Computed values

Task: estimate the HISS + one-dimensional multiphonon theory with HSE06 coupling result for a lithium dopant on a zinc site neighboring a lithium dopant on a zinc site in InGaZnO₄ (space group P2/m) (with its cations ordered, net spin 1 μB at charge -1 and 0 μB at charge -2) (remark: the pair isn't bound at some charges; the carrier changes its orbital on the way; from an extrapolated curve; other routes probably dominate; such values missed their lab check badly, and real capture can be far faster).
Answer: direct MPE hole capture cross section at 300 K (initial charge -2) 1.8e-15 cm²

Task: estimate the r²SCAN + one-dimensional multiphonon theory with HSE06 coupling result for a chromium dopant on a silicon site in sinoite (Si₂N₂O) (net spin 3 μB at charge -1 and 4 μB at charge -2) (remark: depends on where the coupling is taken; such values missed their lab check badly, and real capture can be far faster).
Answer: direct nonradiative multiphonon electron capture cross section at T = 300 K, initial charge state -1 2.3e-18 cm²

Q: What does DD-r²SCAN + one-dimensional multiphonon theory with HSE06 coupling give for Ga on Si's site next to Zn on Si's site in diamond cubic Si (space group Fd-3m) (net spin 1 μB at charge 0 and 0 μB at charge -1) (remark: depends on the cell's size; from an extrapolated curve; other routes probably dominate; such values missed their lab check badly, and real capture can be far faster)?
A: The direct MPE hole capture cross section at 300 K (initial charge -1) is 4.9e-16 cm².

Task: estimate the DD-r²SCAN + one-dimensional multiphonon theory with HSE06 coupling result for Bi on Ga's site in zinc-blende GaAs (space group F-43m) (net spin 0 μB at charge +2 and 1 μB at charge +1) (remark: other routes probably dominate; depends on where the coupling is taken; such values missed their lab check badly, and real capture can be far faster).
Answer: direct MPE hole capture cross section at 300 K (initial charge +1) 7.7e-19 cm²

Q: What does HSE06 + one-dimensional multiphonon theory give for a boron dopant on a carbon site neighboring a carbon vacancy in 4H-SiC (on the quasi-cubic site of C and the quasi-cubic site of C, net spin 1 μB at charge 0 and 0 μB at charge -1) (remark: from an extrapolated curve; other routes probably dominate; such values missed their lab check badly, and real capture can be far faster)?
A: The direct MPE hole capture cross section at 300 K (initial charge -1) is 2e-19 cm², the direct MPE hole capture cross section at 150 K (initial charge -1) is 1.3e-19 cm², the direct MPE hole capture cross section at 450 K (initial charge -1) is 5.2e-19 cm², the hole trapping coefficient at 300 K via direct multiphonon emission, trap charge state -1 prior to capture is 1.8e-12 cm³/s and the activation energy of the hole capture cross section near 300 K for charge state -1 is 0.04 eV.

Task: estimate the DD-r²SCAN + one-dimensional multiphonon theory with HSE06 coupling result for a beryllium dopant on a gallium site neighboring a gallium vacancy in wurtzite GaN (net spin 1 μB at charge +1 and 0 μB at charge 0, in a metastable form at charge 0) (remark: the same atoms are lower as another defect; from an extrapolated curve; such values missed their lab check badly, and real capture can be far faster).
Answer: direct MPE hole capture cross section at 300 K (initial charge 0) 2.7e-20 cm²

Task: estimate the HSE06 + one-dimensional multiphonon theory result for Bi on Ge's site next to C on Ge's site in diamond-cubic Ge (space group Fd-3m) (net spin 1 μB at charge 0 and 0 μB at charge -1) (remark: from an extrapolated curve; other routes probably dominate; such values missed their lab check badly, and real capture can be far faster).
Answer: direct MPE hole capture cross section at 300 K (initial charge -1) 1.2e-18 cm², direct MPE hole capture cross section at 150 K (initial charge -1) 3e-21 cm², direct MPE hole capture cross section at 450 K (initial charge -1) 2.7e-17 cm², hole trapping coefficient at 300 K via direct multiphonon emission, trap charge state -1 prior to capture 2.2e-11 cm³/s and activation energy of the hole capture cross section near 300 K for charge state -1 0.22 eV

Q: What does HSE06 + one-dimensional multiphonon theory give for a titanium dopant on a hafnium site neighboring an interstitial lithium atom in monoclinic HfO₂ (net spin 1 μB at charge 0 and 2 μB at charge -1) (remark: near or past the s-wave limit, so it only shows fast capture; such values missed their lab check badly, and real capture can be far faster)?
A: The direct nonradiative multiphonon electron capture cross section at T = 300 K, initial charge state 0 is 3.6e-14 cm², the direct nonradiative multiphonon electron capture cross section at T = 150 K, initial charge state 0 is 5.6e-14 cm², the direct nonradiative multiphonon electron capture cross section at T = 450 K, initial charge state 0 is 2.7e-14 cm², the nonradiative electron capture coefficient at 300 K, direct multiphonon emission, for a center initially in charge state 0 is 3.4e-07 cm³/s and the apparent activation energy for thermally activated electron capture, from σn(T) near 300 K, capture at charge 0 is -0.02 eV.